First-principles data

At the PBE+D3(BJ) level, Sn4SSe7 (Pm) shows a heat of formation of -0.23 eV/atom.
According to SevenNet-l3i5 (machine-learned potential), MnMg4S5 (P3m1) has a heat of formation of -1.25 eV/atom.
At the PET-OMat-S (machine-learned potential) level, NaMnBi (P4/nmm, No. 129) (biaxial ε_∥ = -1.5%, (110) plane) shows a volume per atom of 26.8 Å³/atom.
According to PBE, Ba2ZrPbO6 (P4/mmm, No. 123) (keeping the Ba2TiPbO6 lattice) has an electron band mass of 0.22 m0.
At the r²SCAN level, ScAlGa2O6 (Cm, No. 8) shows a heat of formation of -2.74 eV/atom.
According to SevenNet-l3i5 (machine-learned potential), TaNbN2 (P321) has an elastic stiffness coefficient c44 of 153.0 GPa, a ν_VRH of 0.305, an aggregate compressional wave velocity V_P of 6.348 km s⁻¹, a transverse sound velocity v_t of the polycrystalline aggregate of 3.363 km s⁻¹ and a θ_D from elastic constants of 492.7 K.
At the PET-OMat-S (machine-learned potential) level, Ti8C5 (R-3m, No. 166) (+1% equibiaxial strain in (11-20), other strain components zero) shows a strain energy of 3.131 meV/atom and an average in-plane stress (tensile positive) of 3.958 GPa.
According to PBE0, MgZn4S5 (R3m, No. 160) (biaxial ε_∥ = +1.5%, (0001) plane) has a computed E_g^dir of 3.891 eV.
At the PBEsol level, InSn (C2/m, No. 12) shows an electronic density of states near the Fermi level (within about 0.2 eV) of 0.472 states/eV per atom and a mean carrier speed at the Fermi energy of 13.16 10⁵ m/s.
At the HSE06 level, TaNbO5 (Pm) (+1.2% biaxial strain in the (001) plane) shows a computed E_g^dir of 3.333 eV.
At the PBE level, NaGeI3 (P21/m, No. 11) shows an electron band mass of 0.45 m0.
According to PBEsol, Nb3V2CN4 (Amm2, No. 38) has a heat of formation of -1.10 eV/atom.